At the r2SCAN level, a Ga atom (bonded to 5 O at 1.82 to 2.08 Å) in a-InGaZnO₄ model prepared by cooling at 270 K/ps (quenched, defect-free, sample ID 5) (remark: such values missed their lab check; a learned potential made the glass) shows a nuclear quadrupole coupling constant C_Q of ⁷¹Ga of -15.4 MHz and an asymmetry parameter of the nuclear quadrupole interaction of 0.84.